formula & method & shortest interatomic distance across the interface [Å] & interface dipole barrier [eV] \\
\hline
FeCo (110) on YScO3 (001) & r2SCAN+rVV10 & 1.89 & 1.48 \\
In (001) on CsICl2 (12-32) & r2SCAN+rVV10 & 2.56 & 0.136 \\